When Bi24OsSb7S48 (space group #1) is calculated with r²SCAN+rVV10, the ρ_calc is 6.05 g/cm3, the decomposition energy ΔEd (compound minus competing phases) is 65 meV per atom and the E_coh per atom is 3.32 eV/atom.
We ran r²SCAN+rVV10 on CuHg2GaTe4 (space group I-42m) and found that its ρ_calc is 7.08 g/cm3, its decomposition energy ΔEd (compound minus competing phases) is 13 meV per atom and its E_coh per atom is 2.56 eV/atom.
We ran DFT-r2SCAN on Sr6BeSi6O18 (space group P1) and found that its ρ_calc is 3.72 g/cm3 and its E_coh per atom is 6.10 eV/atom.
We ran DFT-r2SCAN on dizirconium carbide (space group #164) (no spin) and found that its ρ_calc is 6.16 g/cm3, its E_coh per atom is 7.02 eV/atom and its density of states at the Fermi level is 0.497 per eV per atom.
We ran r²SCAN+U on cadmium metagermanate ilmenite and found that its ρ_calc is 6.84 g/cm3 and its decomposition energy ΔEd (compound minus competing phases) is 12 meV per atom. As measured, CdGeO3 (diopside type, C2/c) has a density of 5.7 g/cm³ (direct density measurement).
When Sr4BiTaV6O22 (space group #1) is calculated with DFT-r2SCAN, the ρ_calc is 4.87 g/cm3, the decomposition energy ΔEd (compound minus competing phases) is 51 meV per atom and the E_coh per atom is 5.99 eV/atom.
When LuAg16Ga7Al8S32 (space group #82) is calculated with r²SCANh, the ρ_calc is 4.36 g/cm3 and the decomposition energy ΔEd (compound minus competing phases) is 16 meV per atom.
We ran r²SCAN+rVV10 on LiGeSbTe3 (space group #1) and found that its ρ_calc is 5.73 g/cm3, its decomposition energy ΔEd (compound minus competing phases) is 24 meV per atom and its E_coh per atom is 3.01 eV/atom.